First-principles data

Task: estimate the r2SCAN+rVV10 result for a (110) slab of orthorhombic Er$_3$GaS$_6$ (Cmc2$_1$).
Answer: specific surface energy 0.8 J m-2

Q: What does r²SCAN give for the (110) surface of Mn3FeAl4 (P4/mmm)?
A: The specific surface energy is 1.7 J m-2.

Task: estimate the r²SCAN result for a (11-21) slab of hexagonal BaLi$_2$Pb$_3$ (P6/mmm).
Answer: specific surface energy 0.5 J m-2

Task: estimate the r²SCAN result for a (010) slab of orthorhombic ordered Rb$_{0.25}$Na$_{0.75}$Hg (Pmma).
Answer: specific surface energy 0.2 J m-2